Calculated properties

We ran RPBE//r²SCAN+rVV10 on NH3 adsorbed on Ru (0001), bare (1.01 nm² surface unit cell) (remark: not checked against measurements) and found that its molecular adsorption energy (negative if bound) is -0.63 eV.
When a neutral C atom interacting with a neutral Ag atom in vacuum (lowest state identified, atoms colliding head-on, vs. initial relative kinetic energy) is calculated with scalar-relativistic CCSD(T) (remark: not checked against measurements), the apsis of the collision at 1000 eV is 0.4127 Å and the apsis of the collision at 3000 eV is 0.2656 Å.
When an In atom (bonded to 5 O; 3.43 Å from the defect) at an O vacancy (charge +2; the missing O was bonded to 2 In and 1 Ga; nearest metals In at 2.4 Å, Ga at 2.5 Å, In at 2.6 Å, Ga at 3.2 Å and In at 3.4 Å) in amorphous InGaZnO4 of low density (5.24 g/cm³) is calculated with r2SCAN meta-GGA (remark: not checked against measurements; a learned potential made the glass; without the cell's charged background, about 0.2 eV higher per unit of positive charge; with the core hole its sign may differ), the initial-state chemical shift of the In 1s binding energy from its mean in the defect-free film is 0.49 eV and the initial-state contribution to the In 1s binding energy shift, referenced to the same atom with no defect present is 0.21 eV.
When the electron-induced heterolytic cleavage CoBr(CO)3 → Co(CO)3⁺ + Br⁻ in the gas phase is calculated with B2GP-PLYP-D3(BJ)//ωB97X-D3(BJ) (remark: not checked against measurements; a ground state's spin is unsure), the thermochemical onset at 0 K is 7.00 eV.
We ran TASK on Al on In's site near the interface of amorphous HfO2 on amorphous In2O3 (6.7 Å into the amorphous In2O3 from interface 1) (remark: one site in one model; shallow levels aren't counted) and found that its most stable charge state over the full EF range of the a-In2O3 bandgap is 0.00 e.
We ran r²SCAN+rVV10 on Mo(CO)6 adsorbed on a full inhibitor layer of 1,3-dimethylimidazol-2-ylidene (bound by IMe + H* → C5H9N2*; 0.7 per nm²) on a-SiO2 with an OH site density of 4.1 sites/nm² (1.45 nm² surface unit cell) (remark: one patch of a glass that a learned potential made; the slab has a lower form) and found that its nearest-neighbour distance from the molecule's O to surface H is 2.04 Å, its precursor Mo height above the top non-hydrogen atom of the undisturbed layer is 2.0 Å and its Bader charge of the adsorbate is -0.01 e.
When N_O in amorphous In-Zn oxide (In:Zn = 1:1) (charge 0, with N bonded to Zn at 1.90 Å, Zn at 2.03 Å, Zn at 2.06 Å, In at 2.22 Å) is calculated with r2SCAN meta-GGA (remark: a learned potential made the glass), the QTAIM charge of that N atom is -1.24 e.
When AlCl3* on m-ZrO2(001) fluorinated with 7.5 bridging F per nm² (adsorbed without dissociation, 0.93/nm²) is calculated with r²SCAN+rVV10 (remark: not checked against measurements), the binding energy relative to ½ Al2Cl6 (negative = more stable than ½ Al2Cl6) is -1.59 eV.
We ran B2GP-PLYP-D3(BJ)//ωB97X-D3(BJ) on the gas-phase dissociative ionization e⁻ + SiH2ClBr → SiH2Br⁺ + Cl + 2 e⁻ (remark: not checked against measurements) and found that its thermochemical onset at 0 K is 12.32 eV.
When polar orthorhombic (Pca21) HfO2 with Ca on 3.12% of the cation sites and compensating vacancies on 1.56% of the O sites ((111) film at -1% biaxial strain, one quasi-random Hf31CaO63 cell, single domain, axis 1 the long one and 3 along the polarization as counted from fluorite) is calculated with r²SCAN+rVV10, the clamped-ion piezoelectric coefficient e33 is 0.58 C/m², the internal-strain contribution to the piezoelectric constant e33 is -2.03 C/m² and the C33 (clamped-ion) is 455 GPa.
We ran DD-r²SCAN on Bi on Hf's site in monoclinic HfO2 in P21/c (in its lowest form at each charge) (remark: not checked against measurements) and found that its charge-state -1 relaxation volume, Fermi level pinned to the valence band edge is 12.7 Å^3, its relaxation volume in charge state -1 with the Fermi level at the conduction band minimum is 11.4 Å^3, its ∂E^f/∂ε_biax, (001) plane, tensile ε > 0, q = -1, EF = VBM is -232 meV/% and its strain coefficient of the formation energy for uniaxial stress along [100], tension positive, charge state q = -1, EF = VBM is -112 meV/%.
When a self-trapped hole center in a-In2O3 (peroxide configuration, q = +2) (located within a few Å of an O atom contributing to the VBM, whose bonds to In were originally 2.05, 2.07 and 2.08 Å long) is calculated with DD-PBE0 (remark: a learned potential made the glass; not checked against measurements, and a related check on crystals missed; a single hole may be bound too weakly; one site in one model; includes a lasting rearrangement of the glass), the U_eff is -0.53 eV.